DFT results

| Compound | Space group | Method | N(EF) including spin-orbit coupling [per eV per atom] |
|---|---|---|---|
| Am2Br5 | P2_1/m, monoclinic | r2SCAN+rVV10 | 1.46 |
| MnInHfS3 | Cmcm, orthorhombic | r²SCAN | 0.29 |
| YRhIrIn | F-43m | r²SCAN | 0.23 |
| Ir2ZrIn | Pmmm, orthorhombic | r²SCAN | 0.25 |